Simulation summary

We ran optB86b-vdW on r2SCAN geometries on vacancy-mediated migration of Rh in TiN (Fm-3m, no. 225) (N-site substitutional–vacancy pair, vacancy also on the N site) (remark: not checked against measurements; activation energies built on it missed their lab check) and found that its migration barrier in all three dimensions is 3.36 eV and its maximum saddle-point energy of the dopant-moving jumps, with the lowest dopant–vacancy pair as zero is 1.19 eV. We ran HSE on the (Sr_Hf + Va_O) complex in m-HfO2 (charge +1, spin 1/2, on the O site with 3 Hf at a mean 2.08 Å, about C1 symmetry, nucleus: Hf with 7 O at 2.06 to 2.24 Å, 3.54 Å from the atom with the most spin) (remark: this charge is never the stable one; the isotropic part lacks core polarization) and found that its Hf-177 isotropic HFCC is -6.33 MHz and its ¹⁷⁷Hf dipolar HFC A_dip (A∥ = A_iso + 2A_dip) is -0.17 MHz. We ran r2SCAN+rVV10 on the band of the in-plane vibration of H bonded to three Mo (the lower in wavenumber of 2 such; one mode per cell) at the reacting site after the step H2S → SH* + H* (H2S dissociates at a bond to H) on Mo(110), with half a layer of O in threefold hollows (2×1) (1.1 nm² cell) (remark: not checked against measurements; the product may have lower forms) and found that its IR intensity per cell with the field normal to the surface is 0.1 km/mol. When the gas-phase reaction SiF(NH2)3 + NH3 → Si(NH2)4 + HF is calculated with CCSD(T)//ωB97X-D3(BJ) (remark: the same calculation in ωB97M-V missed its lab check on activation energies; part of the path wasn't followed, so the barrier may be higher), the enthalpic barrier at 298 K from infinitely separated reactants along the singlet reaction path is 103.5 kJ/mol.